HSE run on monoclinic Si4AsN3O2 [Cc], P1 order with 31% unlike pairs finished: energy relative to the P1 order with 54% unlike pairs = -62.49 meV/atom